DFT results

ordered Zr0.5Ti1.5N2O (No. 38) by HSE06 (remark: doubtful: it includes the strain energy of another functional's geometry) -> mixing energy relative to Zr2N2O and Ti2N2O in the I4/mmm structure 24.95 meV/atom